Calculated properties

formula & symmetry & method & result \\
\hline
BaAg$_3$Ga & Fmm2 & r²SCAN & permittivity at 633 nm (ε1) -10; permittivity at 633 nm (ε2) 16 \\
InSnICl$_2$ & P1 & r2SCAN+rVV10 & electrons per atom (filled shells, I 5p) 5.2; band centre from the valence band top (filled shells, I 5p) -1.81 eV; electrons per atom (filled shells, Cl 3p) 5.4; band centre from the valence band top (filled shells, Cl 3p) -3.18 eV \\